formula & space group & system & functional & result \\
\hline
RbKNaAs & P63mc & - & GGA-PBEsol & lowest optical phonon frequency at Γ (imaginary shown as negative) 46.50 cm-1 \\
WCo7 & Fm-3m & - & r²SCAN & lowest optical phonon frequency at Γ (imaginary shown as negative) 91.53 cm-1 \\
AlAg3Cu4 & Pmm2 & - & PET-OMat-S (machine-learned potential) & lowest optical phonon frequency at Γ (imaginary shown as negative) 73.14 cm-1 \\
Ag5SbO4Te & P4/nmm & - & SevenNet-l3i5 (machine-learned potential) & lowest optical phonon frequency at Γ (imaginary shown as negative) 18.79 cm-1 \\
InAlS2 & I-42d & - & GGA-PBEsol & lowest optical phonon frequency at Γ (imaginary shown as negative) 29.13 cm-1; mean high-frequency relative permittivity 8.200; long-wavelength index of refraction (isotropic average) 2.864 \\
CdO & Fm-3m & +2.25% uniaxial deformation along [001], cell otherwise fixed & DFT-LDA & lowest optical phonon frequency at Γ (imaginary shown as negative) 204.9 cm-1 \\
Li2HfBr6 & P-31m & - & vdW-DF & lowest optical phonon frequency at Γ (imaginary shown as negative) 56.03 cm-1 \\
L10 FePt & - & - & MACE-MPA-0 (machine-learned potential) & lowest optical phonon frequency at Γ (imaginary shown as negative) 146.1 cm-1 \\
FrCrSe2 & R-3m & - & GGA-PBEsol & lowest optical phonon frequency at Γ (imaginary shown as negative) 52.48 cm-1 \\
La2PtBi2 & P63/mmc & - & SevenNet-l3i5 (machine-learned potential) & lowest optical phonon frequency at Γ (imaginary shown as negative) -46.45 cm-1 \\
Zn6NPBi2 & Fm-3m & - & PET-OMat-S (machine-learned potential) & lowest optical phonon frequency at Γ (imaginary shown as negative) -108.5 cm-1 \\
HgP2 & R3m & - & rev-vdW-DF2 & lowest optical phonon frequency at Γ (imaginary shown as negative) 24.60 cm-1 \\